{"compound": "antiperovskite Sr3SnO", "space_group": "Pm-3m", "method": "r2SCAN+rVV10", "average linear coefficient of thermal expansion (CTE) at 100 K [×10⁻⁶ K⁻¹]": 10.7, "average linear coefficient of thermal expansion (CTE) at 200 K [×10⁻⁶ K⁻¹]": 13.7, "average linear coefficient of thermal expansion (CTE) at room temperature [×10⁻⁶ K⁻¹]": 14.6, "average linear coefficient of thermal expansion (CTE) at 400 K [×10⁻⁶ K⁻¹]": 15.0, "average linear coefficient of thermal expansion (CTE) at 500 K [×10⁻⁶ K⁻¹]": 15.1, "average linear coefficient of thermal expansion (CTE) at 700 K [×10⁻⁶ K⁻¹]": 15.3}